- the aqueous cleavage of the Si-O bond of Si(OSiH3)(CH3)2-OSiH3 (a cluster model of a low-k organosilicate) by HF2⁻ with NH4⁺, 3 further explicit waters, etchant at 1 mol/L, its parts already together, associative path: PBE0-D3(BJ)/SMD//B3LYP-D4 (remark: this method missed its lab check; the change with temperature is unreliable) log10 of the pseudo-first-order Eyring rate constant per bond in s⁻¹ at 80 °C and 1 mol/L preassociated etchant -0.7
- SnF4(001), reaction Sn* + 4 F* + 2 THF(g) → Sn vacancy + SnF4(THF)2(g) at a top Sn atom (originally bonded to 6 F), periodic surface cell, 1.65 nm² in area: HSE06-D3(BJ)//r2SCAN+rVV10 (remark: not checked against measurements) overall ΔE per removed atom 2.19 eV
- cobalt [Fm-3m, no. 225], Mn-F complex (substitutional Mn and off-center substitutional F on two Co sites), separated by 2.05 Å, their lattice sites by 2.48 Å, 2 host atoms adjacent to both, 2 Co around F, 108-site supercell: r²SCAN (remark: this method missed its lab check on indium's pairs in Cu and Ag; r2SCAN overstates cobalt's moment; may include binding to the vacancy beside F) binding energy (positive for attraction) 0.188 eV
- amorphous Ga-Zn-O with Ga:Zn = 2:1, O atom (bonded to 1 Ga and 3 Zn; 3.10 Å from the defect) at an O vacancy holding two H (charge +2; as one H on metal and a hydroxyl; the missing O was bonded to 2 Ga and 1 Zn; nearest metals Ga at 1.8 Å, Ga at 1.9 Å, Zn at 3.2 Å, Ga at 3.4 Å and Ga at 3.5 Å): LAK on r2SCAN geometries (remark: such values missed their lab check; a learned potential made the glass) C_Q(¹⁷O) 3.31 MHz
- hafnon (hafnium orthosilicate), Ti–vacancy defect pair (Ti_Hf–V_O), charge state 0: r²SCAN (remark: such values missed their lab check, which had only other elements) initial-state ΔBE(Hf 4f) vs. defect-free crystal (single atom at r = 2.7 Å from defect center) 0.21 eV
- Ruddlesden-Popper Sr5Ti4O13 with 1 Sn for Ti in 2 formula units, stress-free, space group C2, the ideal Ruddlesden-Popper cell's axes a ≤ b: PBEsol on r2SCAN+rVV10 geometries (remark: not checked against measurements) average a-axis dynamical effective charge of tin 5.02 e, ⟨Z*bb⟩ of Sn 5.02 e, mean Z*cc(Sn) 4.89 e, average a-axis dynamical effective charge of oxygen -3.01 e, ⟨Z*bb⟩ of O -3.01 e, mean Z*cc(O) -2.88 e
- reaction Ru(hfac)2(CO)2* → Ru(hfac)(CO)2* + hfac* on Ru(0001) precovered with 5.0 H per nm², 1.59 nm² cell, hfac: hexafluoroacetylacetonate: rev-vdW-DF2 (remark: the search may have missed a lower arrangement of the layer; DFT didn't follow the whole path) dTS(Ru-O), breaking bond 2.22 Å, transition-state imaginary-mode wavenumber with immobile slab atoms, sign dropped 95 cm⁻¹, q_Bader(ads) at the TS -1.72 e, ΔZPE‡ (forward) -0.03 eV
- GeO2 on Ge(001), O atom (bonded to 1 H at 0.96 Å and 1 Ge at 1.73 Å with an angle of 117°; bonded to the added H; 2.0 Å into the amorphous GeO2 from the interface) at interstitial H (charge -1; 2.6 Å into the amorphous GeO2 from the interface) in a stack: HSE06 (remark: one small model of the interface; atoms move off their sites; the H stays a proton, with its electrons on the stack's own atoms) oxygen partial atomic charge (IAO scheme, ground state) -0.79 e
- wurtzite gallium(III) nitride [P6_3mc, no. 186], Cd–Zn defect pair (Cd_Ga–Zn_Ga), lowest formation energy configuration for each q: DD-r2SCAN (remark: not checked against measurements) acceptor ionization energy (-/0) 0.65 eV, dε(0/-1)/dP, referenced to the VBM 1 meV/GPa, shift per unit pressure of the (0/-1) trap depth measured from the conduction band edge, EC − ET 37 meV/GPa
- substitutional S on the C sublattice with added H, close to the interface of SiO2 on 4H-SiC(11-20), 2.2 Å into the 4H-SiC from interface 1: HISS (remark: one site in one model; the same calculation in HSE06 missed its lab check) Fermi level above the 4H-SiC VBM at which charge states +1 and -1 have equal formation energy 3.30 eV
- rutile cell of 8 TiO2 formula units with 2 Ti replaced with Sc and 1 O atom removed, most stable configuration found, (101)-oriented film pseudomorphic on RuO2, P1 symmetry, axes of the ideal rutile cell: r2SCAN+rVV10 (remark: not checked against measurements; the film keeps a shear from its dopants' order) cell parameter a 4.617 Å, lattice parameter b 4.469 Å, lattice parameter c 3.080 Å
- fluorinated monoclinic HfO2(-111), with 18.3 F per nm², ligand transfer F* + HBr → Br* + HF, which hands Br to a top Hf atom (originally bonded to 5 F and 3 O), 1.31 nm² cell: r2SCAN+rVV10 (remark: this method missed its lab check on barriers; a higher saddle may lie on the way; a lower path may exist; a surface atom is also pulled from its site; other bonds change too; the product has a lower form; the saddle covers only part of the step; the starting site has a lower form; the surface is metastable, as it has a lower form) overall barrier including desorption (largest rise from any state to a later one) 1.51 eV
- SiH3SiHSiH3 adsorbate on Si-terminated CoSi2(111) bearing 5.4 Co atoms nm⁻², slab area 1.12 × 10⁻¹⁴ cm² per cell: rev-vdW-DF2 (remark: an adsorbed state may be short-lived) nearest surface Co distance from adsorbate Si 2.25 Å, nearest surface Co distance from adsorbate H 1.59 Å, shortest Si-Si bond length at the adsorbate/surface interface 2.67 Å, longest Si-H bond length in the adsorbate 1.76 Å, length of the Si–Si bond in the adsorbed state 2.37 Å
- aqueous cleavage of the Si-O bond of Si(OSiH3)2(O⁻)-OSiH3 (a cluster model of SiO2 in an alkali) by F⁻, 3 extra explicit H2O, [etchant] = 1 M, associative pathway: PBE0-D3(BJ)/SMD//B3LYP-D4 (remark: this method missed its lab check; continuum solvation is poor at so high a charge) ΔG(separated reactants → reactant complex) at 25 °C 24.5 kJ mol⁻¹, free energy of the Si–F bond-forming transition state TS1 relative to the isolated reactants at 25 °C 74.7 kJ mol⁻¹, free energy ΔG of the reaction intermediate referenced to infinitely separated reactants (adduct, 25 °C) 53.7 kJ mol⁻¹, product-complex free energy at 25 °C, referenced to the free reactants 43.8 kJ mol⁻¹
- Os [P63/mmc], La migration by the vacancy mechanism, on Os's site, paired with a vacancy of Os: r²SCAN QB(La, TS) from Bader charge analysis 1.07 e, La magnetic moment at the saddle point 0 μ_B, relaxation volume at the saddle point 10.0 Å^3, shortest La–Os separation in the transition-state geometry 2.66 Å
- non-crystalline Ga2O3, Ga atom (bonded to 4 O at 1.83 to 1.96 Å), melt-quench model no. 5, without defects: r²SCAN (remark: such values missed their lab check; a learned potential made the glass) quadrupole interaction constant C_Q of the ⁷¹Ga nucleus 22.4 MHz, asymmetry parameter of the nuclear quadrupole interaction 0.20